amorphous InGaZnO4 (cooled at 3 K/ps), In atom (with a share of the trapped electrons; neighbours O at 2.11, 2.21, 2.23 and 2.35 Å; nearest metal Zn at 2.58 Å; 2.5 Å from the defect) at interstitial H (charge -1; as a hydroxyl; nearest metals In at 2.5 Å, In at 2.5 Å, In at 2.7 Å, Zn at 2.8 Å and Zn at 2.8 Å) by r2SCAN (remark: not checked against measurements; a learned potential made the glass; it may ionize in a larger cell; metals trap two of the electrons, and in HSE06 such forms are almost never as stable as charge +1; includes a lasting rearrangement of the glass; without the cell's charged background, about 0.2 eV higher per unit of positive charge; with the core hole its sign may differ) => initial-state In 1s binding-energy shift (relative to its element's mean in the defect-free film) 0.02 eV, initial-state In 1s binding-energy shift (relative to the same atom without the defect) 0.55 eV